{"compound": "PtBr3", "space_group": "R-3", "method": "r2SCAN+rVV10", "Pt 5d orbital occupancy per atom": 8.5, "normalized first moment of the occupied Pt 5d projected density of states about the VBM [eV]": -2.97, "Br 4p orbital occupancy per atom": 5.2, "normalized first moment of the occupied Br 4p projected density of states about the VBM [eV]": -2.57}
{"compound": "C₁₅H₉ClO", "space_group": "P2₁", "method": "r2SCAN+rVV10", "C 2p orbital occupancy per atom": 2.8, "normalized first moment of the occupied C 2p projected density of states about the VBM [eV]": -4.97, "H 1s orbital occupancy per atom": 0.7, "normalized first moment of the occupied H 1s projected density of states about the VBM [eV]": -6.10, "O 2p orbital occupancy per atom": 4.6, "normalized first moment of the occupied O 2p projected density of states about the VBM [eV]": -3.57}
{"compound": "Y₄Ni₃Pd", "space_group": "Pmm2", "method": "r²SCAN", "Y 4d orbital occupancy per atom": 2.1, "E_F-referenced center of mass of the occupied Y 4d partial DOS [eV]": -2.01, "Ni 3d orbital occupancy per atom": 8.9, "E_F-referenced center of mass of the occupied Ni 3d partial DOS [eV]": -1.72, "Pd 4d orbital occupancy per atom": 9.3, "E_F-referenced center of mass of the occupied Pd 4d partial DOS [eV]": -3.71}
{"compound": "La2Pd3AuZn4", "space_group": "P-4m2", "method": "r²SCAN", "La 5d orbital occupancy per atom": 2.3, "E_F-referenced center of mass of the occupied La 5d partial DOS [eV]": -2.43, "La 4f orbital occupancy per atom": 0.2, "E_F-referenced center of mass of the occupied La 4f partial DOS [eV]": -1.95, "Pd 4d orbital occupancy per atom": 9.5, "E_F-referenced center of mass of the occupied Pd 4d partial DOS [eV]": -3.18}